| Formula | Space group | Functional | Result |
|---|---|---|---|
| Mg15Sb | P-6m2 | r2SCAN | interband ε2 (3 eV) 4.2; interband ε2 (5 eV) 0.92 |
| YSc2Mg9 | R-3m | r2SCAN | mean Bader charge (Y) 1.32 e; mean Bader charge (Sc) 1.08 e; mean Bader charge (Mg) 0.52 e |